Computed values

| formula | symmetry | theory | result |
|---|---|---|---|
| Au3In2Sb2 | C2/m, monoclinic | r2SCAN meta-GGA | elastic constant (C11) 115 GPa; elastic constant (C12) 52.5 GPa; elastic constant (C13) 56.4 GPa; elastic constant (C22) 108 GPa; elastic constant (C23) 64.9 GPa; elastic constant (C33) 104 GPa |
| C12H12FeO6 | P21/c, monoclinic | r2SCAN + SOC | magnetic anisotropy constant 0.0066 MJ/m³; magnetic anisotropy energy 0.012 meV per magnetic atom; spin magnetisation 0.16 T |